Relaxed structures from a DFT study of interstitial Cl in InAl3As4 (P-43m)

They can include metastable forms and reference structures, such as a clean host or a free molecule. Learned potentials proposed many of the starting structures, and made any amorphous part.

A periodic cell (Al18As24ClIn6, charge -1), relaxed in r2SCAN:
49
Lattice="-5.7807 -5.7807 5.7807 -5.7807 5.7807 5.7807 -5.7807 0 -11.5614" pbc="T T T"
As -10.042 -1.522 -7.263
As -7.333 1.518 -7.291
In -11.547 -0.023 -5.763
In -5.753 0.06 -5.83
Al -8.692 2.869 -5.766
Al -8.643 -2.917 -5.696
As -10.26 -4.272 -4.279
As -7.284 -1.304 -4.277
As -10.093 1.527 -4.265
Al -11.653 -2.871 -2.895
Al -5.863 -2.916 -2.916
Al -2.919 0 -2.88
Al -8.679 0.082 -2.873
Al -11.581 2.923 -2.905
Al -5.8 2.871 -2.875
As -9.995 -1.57 -1.569
As -13.051 1.496 -1.59
As -15.84 -1.489 -1.496
As -4.297 -1.526 -1.515
As -7.285 1.526 -1.458
As -10.04 4.29 -1.519
As -7.294 -4.268 -1.308
In -11.477 -0.078 -0.073
In -5.782 -0.018 -0.001
In -0.079 -0.013 -0.032
Al -8.656 2.92 0.022
Al -8.673 -2.866 0.089
As -10.071 -4.264 1.53
As -13.056 -1.596 1.489
As -1.547 -1.492 1.503
Cl -13.063 1.494 1.499
As -9.962 1.496 1.502
As -4.3 1.512 1.507
As -7.276 -1.473 1.554
As -7.288 4.277 1.555
Al -5.787 -2.877 2.915
Al -8.639 0.034 2.926
Al -2.924 0.004 2.895
Al -14.433 0.078 2.863
Al -5.787 2.89 2.924
As -7.325 -4.262 4.261
As -10.074 -1.484 4.278
As -7.272 1.514 4.333
Al -8.704 -2.883 5.774
Al -8.697 2.899 5.794
In -11.554 -0.019 5.854
As -7.336 -1.484 7.268
As -10.074 1.523 7.308
Al -8.685 0.026 8.652

A periodic cell (Al18As24ClIn6, charge +1), relaxed in r2SCAN with forces of up to 0.15 eV/Å left:
49
Lattice="-5.7807 -5.7807 5.7807 -5.7807 5.7807 5.7807 -5.7807 0 -11.5614" pbc="T T T"
As -7.242 -1.469 -10.052
As -7.271 1.551 -7.338
Al -8.506 -2.734 -5.906
In -5.756 0.014 -5.843
Al -8.656 2.897 -5.787
As -10.521 -3.653 -4.903
As -7.227 -1.469 -4.274
As -10.019 1.509 -4.295
Cl -10.187 -5.313 -3.32
Al -11.733 -2.647 -2.954
Al -2.935 -0.021 -2.957
Al -8.649 0.009 -2.901
Al -5.725 2.833 -2.902
Al -11.488 2.89 -2.899
As -10.052 -1.511 -1.559
As -7.233 -4.268 -1.481
As -15.817 -1.461 -1.487
As -4.254 -1.509 -1.512
As -13.018 1.517 -1.527
As -7.251 1.483 -1.508
As -9.999 4.064 -1.299
In -0.198 0.012 -0.238
Al -8.682 -2.896 -0.025
In -11.511 0.01 -0.013
In -5.755 -0.012 -0.013
Al -8.572 2.749 0.141
As -10.048 -4.296 1.446
As -12.965 -1.571 1.473
As -7.319 -1.469 1.463
As -4.287 1.518 1.499
As -7.243 4.281 1.525
As -10.043 1.44 1.569
Al -5.837 -2.84 2.848
Al -8.659 -0.026 2.935
Al -2.884 0.046 2.854
Al -11.523 2.882 2.883
Al -5.754 2.909 2.911
Al -14.088 -0.4 3.261
As -7.435 -4.199 4.146
As -4.309 -1.453 4.236
As -10.083 -1.502 4.277
As -7.282 1.533 4.273
Al -8.728 -2.863 5.777
In -11.514 0.021 5.823
In -5.789 0.054 5.777
Al -8.647 2.917 5.79
As -7.444 -1.336 7.236
As -10.08 1.593 7.296
Al -8.747 0.111 8.687

A periodic cell (Al18As24ClIn6, atomic moments summing to 0.5 μB), relaxed in r2SCAN with forces of up to 0.13 eV/Å left:
49
Lattice="-5.7807 -5.7807 5.7807 -5.7807 5.7807 5.7807 -5.7807 0 -11.5614" pbc="T T T"
As -7.251 1.556 -7.332
Al -8.603 -2.698 -5.935
In -5.764 -0.028 -5.852
In -11.543 0.018 -5.797
Al -8.647 2.886 -5.778
As -10.712 -3.433 -5.097
As -7.259 -1.491 -4.276
As -10.026 1.505 -4.284
As -13.001 4.31 -4.286
Cl -10.158 -5.311 -3.278
Al -11.685 -2.7 -2.978
Al -2.935 -0.021 -2.963
Al -8.65 0.003 -2.893
Al -5.725 2.827 -2.892
Al -11.498 2.884 -2.875
As -7.242 -4.298 -1.463
As -15.802 -1.464 -1.479
As -10.058 -1.512 -1.548
As -4.254 -1.525 -1.522
As -13.046 1.53 -1.499
As -7.244 1.466 -1.493
As -9.997 3.988 -1.241
Al -8.685 -2.904 -0.021
In -11.544 -0.004 -0.004
In -5.735 -0.024 -0.007
Al -8.573 2.701 0.181
As -10.065 -4.31 1.442
As -12.982 -1.581 1.507
As -7.317 -1.472 1.465
As -4.268 1.562 1.451
As -7.24 4.262 1.536
As -10.062 1.411 1.596
Al -2.841 0.112 2.783
Al -5.82 -2.821 2.867
Al -8.652 -0.028 2.942
Al -11.553 2.865 2.891
Al -5.733 2.908 2.918
Al -14.159 -0.432 3.299
As -7.41 -4.232 4.141
As -4.256 -1.345 4.119
As -10.071 -1.505 4.274
As -7.268 1.528 4.275
In -5.889 -5.734 5.618
Al -8.678 -2.841 5.753
In -11.509 0.006 5.83
Al -8.634 2.914 5.791
As -7.435 -1.32 7.262
As -10.084 1.596 7.294
Al -8.746 0.123 8.693

A periodic cell (Al18As24ClIn6, charge +1), relaxed in r2SCAN with forces of up to 0.16 eV/Å left:
49
Lattice="-5.7807 -5.7807 5.7807 -5.7807 5.7807 5.7807 -5.7807 0 -11.5614" pbc="T T T"
Al -8.628 -0.04 -8.68
As -10.029 -1.561 -7.306
As -7.222 1.228 -7.07
Al -8.643 -2.935 -5.785
Al -8.66 2.833 -5.826
In -5.663 -0.234 -5.623
As -9.965 -4.414 -4.308
As -10.039 1.477 -4.275
As -7.305 -1.615 -4.213
Cl -13.048 -2.573 -3.36
Al -5.844 2.804 -2.979
Al -8.652 -0.049 -2.899
Al -2.872 -0.027 -2.881
Al -11.571 2.853 -2.912
Al -11.15 -3.359 -2.489
As -7.303 -4.33 -1.495
As -4.283 -1.526 -1.529
As -7.275 1.444 -1.514
As -13.079 1.462 -1.546
As -10.028 4.2 -1.54
As -9.99 -1.53 -1.44
Al -8.62 -2.922 0.041
In -11.595 -0.049 -0.021
In -5.756 -0.033 0.001
Al -8.661 2.836 -0.029
As -13.075 -1.583 1.442
As -10.023 -4.323 1.509
As -7.31 -1.469 1.514
As -10.101 1.496 1.453
As -4.253 1.501 1.491
As -7.305 4.242 1.485
Al -8.73 0.013 2.837
Al -5.801 2.875 2.844
Al -5.871 -2.838 2.909
Al -14.386 -0.101 2.879
Al -11.566 2.817 2.925
As -10.211 -1.493 4.105
As -7.33 1.51 4.234
As -4.271 4.25 4.215
As -7.293 -4.281 4.297
Al -8.881 -2.887 5.561
In -5.652 0.078 5.646
In -11.595 -0.045 5.772
Al -8.696 2.897 5.761
In -5.786 5.729 5.764
As -7.798 -0.954 6.698
As -10.219 1.626 7.231
As -7.28 4.234 7.264
Al -8.881 0.183 8.631

A periodic cell (Al18As24ClIn6, atomic moments summing to 0.5 μB), relaxed in r2SCAN with forces of up to 0.20 eV/Å left:
49
Lattice="-5.7807 -5.7807 5.7807 -5.7807 5.7807 5.7807 -5.7807 0 -11.5614" pbc="T T T"
Al -8.658 -0.068 -8.654
As -10.061 -1.55 -7.277
As -7.221 1.383 -7.262
Al -8.674 -2.94 -5.79
In -5.714 -0.106 -5.759
Al -8.253 2.567 -5.383
As -10.049 -4.343 -4.287
As -7.292 -1.557 -4.287
As -13.065 -1.515 -4.198
As -10.05 1.404 -4.231
Al -11.541 -2.946 -2.86
Al -8.658 -0.091 -2.851
Al -2.863 -0.009 -2.934
Al -11.578 2.847 -2.919
Al -5.601 2.787 -2.688
As -4.273 -1.494 -1.591
As -10.067 4.208 -1.562
As -7.308 -4.279 -1.522
As -10.068 -1.557 -1.476
As -7.256 1.408 -1.478
As -13.083 1.467 -1.528
Cl -14.686 -1.4 -0.59
Al -8.736 2.797 -0.088
Al -8.671 -2.912 0.008
In -11.616 -0.088 0.023
In -5.747 -0.078 0.019
As -7.402 4.221 1.369
As -10.035 -4.307 1.499
As -7.303 -1.518 1.507
As -4.245 1.446 1.515
As -10.08 1.45 1.48
As -12.82 -1.603 1.794
Al -5.913 2.77 2.722
Al -5.799 -2.892 2.878
Al -14.419 -0.07 2.898
Al -8.688 -0.026 2.89
Al -11.56 2.85 2.864
As -7.397 -4.174 4.263
As -7.285 1.462 4.267
As -10.005 -1.472 4.388
In -5.902 -5.69 5.745
Al -8.662 2.953 5.667
In -5.789 -0.057 5.782
In -11.605 0.014 5.783
Al -8.675 -2.849 5.857
As -10.076 1.65 7.136
As -7.271 4.249 7.24
Al -8.75 0.113 8.525
As -10.876 -0.891 9.228

A periodic cell (Al18As24ClIn6, atomic moments summing to 0.5 μB), relaxed in r2SCAN:
49
Lattice="-5.7807 -5.7807 5.7807 -5.7807 5.7807 5.7807 -5.7807 0 -11.5614" pbc="T T T"
As -10.02 -1.488 -7.28
As -7.246 1.496 -7.32
Al -8.375 3.331 -6.193
In -5.757 -0.02 -5.802
Al -8.728 -2.871 -5.703
Cl -10.127 2.617 -5.179
As -10.071 -4.289 -4.262
As -7.248 -1.523 -4.272
As -13.025 4.277 -4.267
As -10.7 0.675 -3.464
Al -11.544 -2.899 -2.905
Al -2.844 -0.02 -2.897
Al -11.65 2.833 -2.761
Al -8.583 -0.161 -2.736
As -7.251 -4.302 -1.511
As -4.247 -1.497 -1.542
As -7.257 1.515 -1.526
As -10.03 4.252 -1.547
As -10.02 -1.652 -1.385
As -13.176 1.524 -1.382
In -17.296 -0.019 -0.033
In -5.787 -0.04 -0.032
In -11.467 0.057 -0.033
Al -8.632 2.908 -0.023
Al -8.621 -2.997 0.077
As -10.039 -4.345 1.524
As -7.265 -1.523 1.51
As -12.971 -1.434 1.471
As -9.982 1.53 1.497
As -4.29 1.455 1.469
As -7.244 4.283 1.472
Al -11.529 -2.901 2.843
Al -5.721 2.907 2.844
Al -5.74 -2.881 2.888
Al -14.429 0.002 2.863
Al -8.62 0.012 2.888
Al -2.875 0.01 2.861
Al -11.523 2.868 2.882
As -10.024 -1.521 4.237
As -7.253 -4.285 4.259
As -7.215 1.526 4.276
Al -8.708 -2.961 5.743
Al -8.62 2.953 5.729
In -5.854 -0.129 5.777
In -11.501 -0.012 5.755
As -10.035 1.609 7.174
As -7.372 -1.61 7.264
Al -8.597 0.166 8.495
As -10.019 -1.261 9.772

A periodic cell (Al18As24ClIn6, charge +1), relaxed in r2SCAN with forces of up to 0.18 eV/Å left:
49
Lattice="-5.7807 -5.7807 5.7807 -5.7807 5.7807 5.7807 -5.7807 0 -11.5614" pbc="T T T"
As -7.541 1.267 -7.329
Al -8.681 -2.946 -5.784
In -5.81 -0.026 -5.833
Al -8.724 2.86 -5.843
As -10.1 -4.386 -4.367
As -7.281 -1.555 -4.299
As -10.099 1.493 -4.317
Al -12.002 -3.334 -3.261
Al -8.564 0.096 -3.049
Al -2.956 -0.045 -2.886
Al -11.599 2.85 -2.896
Al -5.797 2.889 -2.917
Al -5.817 -2.868 -2.808
As -7.354 -4.279 -1.496
As -4.31 -1.518 -1.455
As -13.085 1.448 -1.522
As -7.296 1.523 -1.486
As -10.093 4.228 -1.521
Cl -10.968 -2.672 -1.394
As -9.497 -0.936 -1.045
In -5.814 -0.022 0.016
Al -8.709 2.901 0.018
Al -8.495 -2.884 0.193
In -11.601 0.17 0.167
As -10.085 -4.297 1.493
As -13.095 -1.533 1.463
As -4.324 1.471 1.497
As -7.321 4.265 1.51
As -10.042 1.589 1.631
As -7.182 -1.503 1.67
Al -3.068 -0.188 2.821
Al -14.508 -0.041 2.886
Al -8.682 -0.015 2.939
Al -5.835 2.842 2.867
Al -5.785 -3.007 2.968
As -4.315 4.216 4.217
As -7.359 -4.344 4.285
As -4.332 -1.632 4.319
As -10.115 -1.515 4.255
As -7.304 1.48 4.3
Al -8.764 -2.93 5.732
In -5.84 5.665 5.709
In -5.79 -0.05 5.751
In -11.614 -0.023 5.774
Al -8.71 2.838 5.791
As -7.373 -1.531 7.207
As -10.091 1.452 7.288
As -7.325 4.206 7.272
Al -8.714 -0.054 8.661

A periodic cell (Al18As24ClIn6, atomic moments summing to 0.5 μB), relaxed in r2SCAN with forces of up to 0.14 eV/Å left:
49
Lattice="-5.7807 -5.7807 5.7807 -5.7807 5.7807 5.7807 -5.7807 0 -11.5614" pbc="T T T"
As -7.255 1.527 -7.293
Al -8.632 -2.682 -5.967
In -11.539 -5.744 -5.775
In -11.543 0.037 -5.759
Al -8.668 2.92 -5.796
In -5.872 0.03 -5.647
As -10.054 -3.962 -4.549
As -7.399 -1.461 -4.187
As -10.059 1.568 -4.247
Al -11.553 -2.839 -2.922
Al -5.769 -2.828 -2.898
Al -2.888 0.037 -2.888
Al -8.744 0.044 -2.832
Al -11.68 2.792 -2.841
Cl -10.269 5.269 -2.651
As -7.274 -4.203 -1.519
As -10.101 -1.472 -1.483
As -4.258 -1.468 -1.512
As -13.221 1.407 -1.542
As -7.288 1.519 -1.497
As -10.706 3.499 -0.694
Al -8.695 -2.845 -0.017
In -5.774 0.009 -0.004
In -11.576 0.053 -0.015
Al -8.606 2.758 0.156
As -10.051 -4.244 1.501
As -13.047 -1.478 1.484
As -7.291 -1.493 1.494
As -1.51 -1.492 1.497
As -4.288 1.548 1.48
As -7.288 4.3 1.524
As -10.063 1.407 1.636
Al -14.225 0.429 2.462
Al -2.876 0.077 2.829
Al -11.569 -2.866 2.899
Al -5.781 -2.873 2.865
Al -5.815 2.876 2.897
Al -8.663 -0.073 2.971
As -4.301 -1.371 4.158
As -7.278 -4.255 4.265
As -10.072 -1.537 4.311
As -7.303 1.495 4.291
As -4.327 4.246 4.279
In -11.596 0 5.744
Al -8.662 -2.891 5.777
Al -8.682 2.905 5.774
As -7.303 -1.481 7.267
As -10.091 1.506 7.251
Al -8.783 -0.062 8.632

A periodic cell (Al18As24ClIn6, atomic moments summing to 0.5 μB), relaxed in r2SCAN with forces of up to 0.22 eV/Å left:
49
Lattice="-5.7807 -5.7807 5.7807 -5.7807 5.7807 5.7807 -5.7807 0 -11.5614" pbc="T T T"
Al -8.497 0.191 -8.755
As -9.789 -1.23 -7.345
As -7.173 1.614 -7.302
Al -8.68 -2.884 -5.856
In -5.786 -0.016 -5.817
Al -8.676 2.892 -5.815
In -11.567 5.594 -5.668
As -10.065 -4.291 -4.321
As -7.295 -1.529 -4.319
As -10.056 1.492 -4.307
As -13.08 4.149 -4.173
Al -3.055 -0.139 -2.974
Al -11.495 -2.835 -2.939
Al -8.639 0.01 -2.933
Al -11.559 2.792 -2.841
As -7.332 -4.339 -1.532
As -4.404 -1.642 -1.548
As -9.994 -1.489 -1.533
As -13.069 1.43 -1.484
As -7.269 1.513 -1.54
As -10.071 4.24 -1.522
As -2.307 0.741 -0.885
In -5.768 0.012 -0.051
Al -8.648 -2.913 -0.03
In -11.553 -0.068 -0.007
Al -8.671 2.869 -0.027
As -10.065 -4.273 1.465
As -13.084 -1.523 1.497
As -7.271 -1.498 1.47
As -10.06 1.469 1.468
As -7.302 4.271 1.474
As -4.397 1.527 1.591
Al -5.333 -2.481 2.576
Al -11.644 2.786 2.832
Al -11.557 -2.891 2.866
Al -14.493 -0.027 2.862
Al -8.656 0.004 2.87
Al -5.851 2.915 2.931
As -10.037 -1.515 4.241
As -7.293 1.497 4.267
Cl -6.001 -3.486 4.361
In -11.569 -0.014 5.742
In -5.76 -0.016 5.722
Al -8.652 2.885 5.723
Al -8.814 -2.926 5.851
As -7.284 -1.521 7.224
As -9.997 1.488 7.176
Al -8.657 0 8.628
As -10.064 -1.496 10.02

A periodic cell (Al36As48ClIn12, charge -1), relaxed in r2SCAN:
97
Lattice="5.7807 11.5614 5.7807 5.7807 5.7807 -11.5614 -5.7807 11.5614 -5.7807" pbc="T T T"
As 1.319 18.858 -15.815
Al 0.016 14.448 -14.443
As 1.544 15.835 -13.096
As 4.274 24.663 -13.039
As 4.246 18.872 -12.877
In 0.011 11.571 -11.566
Al 2.9 14.447 -11.577
In 0.038 17.331 -11.588
Al -2.885 14.457 -11.548
In 5.793 17.335 -11.508
Al 2.861 20.255 -11.469
As 4.276 10.074 -10.086
As 1.527 13.072 -10.069
As 7.263 13.094 -10.06
As -1.486 15.853 -10.075
As 7.276 24.606 -10.056
As 4.261 15.826 -10.044
As 1.48 18.839 -10.014
As 4.277 21.649 -10.024
Al 2.891 5.765 -8.657
Al 2.907 11.558 -8.702
Al 0.006 14.446 -8.708
Al 5.768 14.454 -8.676
Al 2.874 17.321 -8.658
Al 5.783 20.231 -8.671
Al 5.708 8.691 -8.645
Al 8.651 11.635 -8.646
Al 2.89 23.134 -8.647
As 1.583 9.974 -7.357
As -1.48 13.042 -7.395
As 4.259 7.27 -7.261
As 7.292 10.052 -7.284
As 4.282 13.059 -7.306
As 1.492 15.823 -7.266
As 7.285 15.825 -7.288
As 4.269 18.844 -7.302
As 1.501 21.618 -7.277
As 7.286 21.616 -7.287
As 4.272 24.644 -7.278
In 0.093 11.479 -5.872
In -0.002 5.789 -5.782
Al 2.901 8.639 -5.757
In 5.782 11.555 -5.789
Al 2.93 14.44 -5.783
Al 8.662 14.453 -5.755
In 5.789 17.346 -5.797
In 11.506 17.324 -5.795
In 0.017 17.413 -5.795
Al 2.902 20.229 -5.787
Al 8.679 20.23 -5.789
Al -2.85 14.41 -5.7
As 1.518 7.265 -4.261
As -1.473 9.949 -4.311
As 4.291 10.044 -4.279
Cl -1.48 13.04 -4.296
As 1.612 13.044 -4.296
As 7.278 13.061 -4.264
As 4.295 15.845 -4.287
As 10.045 15.818 -4.257
As -1.514 16.028 -4.262
As 7.309 18.827 -4.292
As 1.535 18.868 -4.26
As 4.298 21.601 -4.301
Al 0.016 2.894 -2.888
Al 2.899 5.755 -2.887
Al 0 8.63 -2.893
Al 5.769 8.669 -2.877
Al -2.852 11.628 -2.927
Al 2.924 11.553 -2.893
Al -0.077 14.415 -2.922
Al 5.777 14.449 -2.886
Al 2.888 17.314 -2.892
Al 0.014 20.243 -2.876
Al 5.794 20.2 -2.92
Al 2.906 23.106 -2.925
As 1.544 4.239 -1.498
As -1.501 7.266 -1.5
As 4.248 7.307 -1.518
As 1.49 10.067 -1.514
As 4.274 13.073 -1.497
As 1.49 15.81 -1.528
As 7.279 15.829 -1.495
As 4.276 18.832 -1.537
As 1.521 21.624 -1.491
In 0.038 5.761 -0.021
Al 2.875 8.683 -0.003
In 5.778 11.569 0.006
Al 2.886 14.462 -0.004
In 0.001 17.323 -0.018
Al 2.899 20.184 -0.002
As 4.28 10.051 1.504
As 1.528 13.074 1.522
As 7.289 13.064 1.503
As 4.284 15.833 1.502
Al 2.892 11.551 2.89
Al 2.896 17.332 2.888
As 4.264 13.071 4.248

A periodic cell (Al36As48ClIn12, charge +1), relaxed in r2SCAN:
97
Lattice="5.7807 11.5614 5.7807 5.7807 5.7807 -11.5614 -5.7807 11.5614 -5.7807" pbc="T T T"
Cl 1.367 17.789 -14.886
Al 0.032 14.443 -14.43
Al 3.234 16.927 -14.067
As 1.534 15.629 -12.835
In 0.008 17.347 -11.561
Al 2.867 20.21 -11.575
In 5.766 23.133 -11.573
In 5.785 11.588 -11.549
Al 2.961 14.308 -11.407
As 4.105 10.209 -10.113
As -1.521 15.846 -10.064
As 1.512 18.839 -10.055
As 7.26 18.873 -10.078
As 4.247 21.622 -10.09
As 7.281 24.621 -10.05
As 1.444 13.044 -9.988
As 4.31 15.828 -10.027
Al 2.895 5.795 -8.689
Al 5.596 8.905 -8.731
Al -0.01 14.488 -8.671
Al 2.895 17.331 -8.667
Al 8.597 17.326 -8.734
Al 0.003 20.225 -8.673
Al 5.746 20.244 -8.694
Al 2.873 23.114 -8.681
Al 2.802 11.597 -8.597
Al 5.802 14.44 -8.643
As 9.894 18.933 -7.435
As 4.302 7.311 -7.33
As 1.484 10.03 -7.253
As 7.273 10.037 -7.324
As -1.484 13.056 -7.306
As 4.272 13.075 -7.276
As 1.506 15.841 -7.28
As 7.288 15.839 -7.27
As 4.263 18.859 -7.298
As 1.495 21.617 -7.286
As 7.235 21.651 -7.316
As 4.243 24.651 -7.315
Al -2.738 14.586 -5.898
Al -2.909 8.665 -5.756
Al 2.914 8.662 -5.789
In 0.026 11.584 -5.762
In 5.794 11.565 -5.787
Al 2.905 14.466 -5.773
Al 8.686 14.464 -5.764
In 0.037 17.38 -5.778
In 5.775 17.361 -5.787
Al 2.891 20.244 -5.784
Al 8.591 20.266 -5.807
In 5.751 23.157 -5.796
As 1.544 7.259 -4.303
As -1.413 9.982 -4.285
As 4.295 10.048 -4.288
As 1.539 13.067 -4.266
As 7.29 13.078 -4.279
As -1.458 15.86 -4.262
As 4.281 15.854 -4.276
As 10.096 15.865 -4.28
As 1.519 18.878 -4.261
As 7.278 18.865 -4.272
As 4.277 21.633 -4.287
Al 2.902 5.792 -2.907
Al 0.074 8.607 -2.894
Al 2.913 11.543 -2.891
Al 0.037 14.438 -2.901
Al 5.787 14.465 -2.897
Al -2.885 17.342 -2.887
Al 2.886 17.344 -2.892
Al 0.007 20.249 -2.883
Al 5.764 20.242 -2.89
Al 2.886 23.132 -2.912
As 1.476 4.297 -1.535
As -1.495 7.284 -1.517
As 4.272 7.285 -1.506
As 1.52 10.043 -1.511
As -1.468 13.065 -1.496
As 4.276 13.079 -1.524
As 1.497 15.847 -1.508
As 7.29 15.858 -1.517
As -1.512 18.869 -1.515
As 4.246 18.874 -1.512
As 1.518 21.65 -1.491
Al 2.903 8.67 0.004
In 0.033 11.542 0.014
In 5.773 11.57 -0.011
Al 2.884 14.452 -0.02
Al 8.658 14.463 -0.01
In 5.772 17.364 -0.029
As 1.032 2.102 0.895
As 1.525 7.288 1.515
As 4.278 10.062 1.503
As 7.282 13.076 1.498
As 4.265 15.858 1.468
Al 5.758 14.465 2.837
Al 2.893 17.337 2.887
In 5.564 11.563 5.524

A periodic cell (Al36As48ClIn12, atomic moments summing to 0.5 μB), relaxed in r2SCAN:
97
Lattice="5.7807 11.5614 5.7807 5.7807 5.7807 -11.5614 -5.7807 11.5614 -5.7807" pbc="T T T"
Cl 1.373 17.807 -14.842
Al 0.036 14.465 -14.419
Al 3.153 16.919 -14.053
As 4.26 24.666 -13.077
As 1.554 15.566 -12.794
In -0.027 11.607 -11.574
In 0.041 17.339 -11.6
Al 2.872 20.215 -11.588
In 5.76 23.149 -11.575
Al 2.957 14.269 -11.367
As 4.09 10.23 -10.07
As -1.508 15.871 -10.089
As 1.512 18.85 -10.064
As 7.25 18.886 -10.086
As 4.242 21.636 -10.095
As 7.273 24.646 -10.061
As 1.423 13.041 -9.951
As 4.307 15.825 -10.018
Al 5.627 8.858 -8.76
Al 2.899 5.813 -8.684
Al -2.901 11.588 -8.684
Al -0.029 14.506 -8.665
Al 2.887 17.337 -8.672
Al 8.597 17.354 -8.735
Al 0.01 20.244 -8.68
Al 5.746 20.263 -8.697
Al 2.878 23.134 -8.682
Al 2.784 11.611 -8.575
Al 5.807 14.45 -8.639
As 9.906 18.928 -7.43
As 4.3 7.321 -7.32
As 7.275 10.038 -7.335
As -1.514 13.091 -7.299
As 4.272 13.085 -7.269
As 1.496 15.857 -7.273
As 7.291 15.857 -7.266
As 4.258 18.871 -7.306
As 1.495 21.639 -7.291
As 7.24 21.662 -7.315
As 4.241 24.665 -7.312
As 1.458 10.054 -7.247
Al -2.841 14.631 -5.938
Al 2.872 2.921 -5.791
Al -2.91 8.693 -5.763
Al 2.908 8.695 -5.809
In -0.017 11.603 -5.755
In 5.807 11.566 -5.793
Al 2.895 14.475 -5.774
Al 8.692 14.487 -5.756
In 0.008 17.382 -5.772
In 5.774 17.381 -5.789
Al 2.886 20.258 -5.79
Al 8.618 20.286 -5.805
As 1.524 7.323 -4.345
As -1.435 9.999 -4.267
As 4.292 10.067 -4.29
As 1.521 13.08 -4.27
As 7.287 13.093 -4.28
As -1.494 15.849 -4.283
As 4.275 15.868 -4.282
As 10.101 15.885 -4.276
As 1.507 18.894 -4.269
As 7.282 18.881 -4.277
As 4.266 21.646 -4.292
Al 2.92 5.871 -2.993
Al -2.898 5.802 -2.899
Al 0.056 8.625 -2.891
Al 2.899 11.557 -2.897
Al 0.002 14.44 -2.905
Al 5.779 14.479 -2.898
Al 2.875 17.359 -2.899
Al -0.002 20.271 -2.884
Al 5.759 20.257 -2.9
As 1.517 4.413 -1.656
As -1.492 7.282 -1.504
As 4.279 7.311 -1.521
As 1.517 10.053 -1.508
As -1.478 13.05 -1.496
As 4.26 13.094 -1.527
As 1.477 15.858 -1.523
As 7.279 15.873 -1.52
As 4.234 18.89 -1.523
As 1.5 21.67 -1.487
In 0.011 5.762 -0.001
Al 2.897 8.673 0.002
In 0.02 11.546 0.016
In 5.768 11.593 -0.013
Al 2.87 14.475 -0.025
In 5.761 17.381 -0.033
As 0.846 2.346 0.707
As 1.51 7.285 1.506
As 4.269 10.082 1.494
As 7.276 13.094 1.501
As 4.253 15.875 1.467
Al 2.895 5.787 2.887
Al 5.759 14.499 2.854
In 5.631 11.634 5.608

A periodic cell (Al36As48ClIn12, charge +1), relaxed in r2SCAN with forces of up to 0.11 eV/Å left:
97
Lattice="5.7807 11.5614 5.7807 5.7807 5.7807 -11.5614 -5.7807 11.5614 -5.7807" pbc="T T T"
As 1.515 18.875 -15.825
As 1.5 15.84 -13.103
As 4.23 24.587 -13.065
Al 2.906 8.678 -11.551
Al 2.872 14.453 -11.616
In 0.017 17.339 -11.601
Al 2.898 20.252 -11.594
In 5.777 23.127 -11.553
In 5.767 5.819 -11.531
As 4.276 10.083 -10.052
As 1.5 13.017 -10.145
As -1.552 15.847 -10.125
As 4.293 15.809 -10.117
As 1.501 18.87 -10.098
As 4.277 21.602 -10.055
As 7.292 24.619 -10.046
Al -0.396 14.045 -9.031
Al 3.03 17.454 -8.837
Al 2.905 5.765 -8.661
Al 0.008 8.669 -8.663
Al 5.775 8.684 -8.671
Al 2.866 11.565 -8.662
Al 5.795 14.456 -8.677
Al 5.811 20.231 -8.696
Al 2.888 23.1 -8.677
Al 5.772 26.007 -8.691
As 4.273 7.294 -7.294
As 1.506 10.059 -7.278
As 7.275 10.068 -7.296
As -1.727 12.849 -7.34
As 4.245 13.121 -7.299
As 7.285 15.833 -7.283
As 4.309 18.865 -7.265
As 10.045 18.852 -7.29
As 1.495 21.607 -7.285
As 7.315 21.588 -7.317
As 4.267 24.621 -7.31
Cl 0.578 14.745 -7.16
As 2.099 16.434 -6.827
In 5.772 23.061 -5.863
In 0.014 5.788 -5.76
Al 2.9 8.671 -5.777
In -0.003 11.573 -5.795
In 5.775 11.591 -5.802
Al -2.907 14.43 -5.827
Al 8.66 14.436 -5.775
In 5.84 17.355 -5.752
Al 2.883 20.24 -5.777
Al -2.885 8.676 -5.748
Al 3.129 14.505 -5.586
In -0.008 17.578 -5.615
As 1.533 7.286 -4.26
As -1.487 10.07 -4.268
As 4.29 10.068 -4.295
As 1.538 13.094 -4.293
As 7.288 13.056 -4.262
As -1.468 15.827 -4.342
As 10.048 15.833 -4.287
As 4.285 21.593 -4.296
As 7.323 18.866 -4.249
As 4.44 15.896 -4.108
As 1.562 18.965 -4.123
Al 2.878 5.752 -2.877
Al 0.011 8.67 -2.895
Al 5.786 8.682 -2.905
Al -2.881 11.57 -2.904
Al 2.896 11.56 -2.908
Al 0.025 14.464 -2.904
Al -2.893 17.305 -2.923
Al 2.732 22.948 -2.947
Al 5.857 14.424 -2.801
Al 2.918 17.353 -2.817
Al -0.063 20.241 -2.812
As 1.484 4.268 -1.512
As -1.503 7.288 -1.526
As 4.28 7.286 -1.533
As 1.519 10.055 -1.526
As -1.502 13.087 -1.537
As 4.261 13.064 -1.513
As 1.503 15.841 -1.492
As 7.31 15.849 -1.47
As 4.291 18.877 -1.471
As 1.422 21.57 -1.43
In -0.002 5.795 -0.003
Al 2.887 8.671 -0.009
In 5.749 11.549 -0.014
In 0.013 11.571 -0.046
Al 2.889 14.443 0.002
Al 8.644 14.421 -0.028
As 1.516 7.285 1.498
As 4.272 10.041 1.506
As 1.51 13.044 1.499
As 7.266 13.039 1.489
As 4.283 15.827 1.492
Al 2.892 11.548 2.892
Al 5.772 14.431 2.878
Al 2.907 17.331 2.877
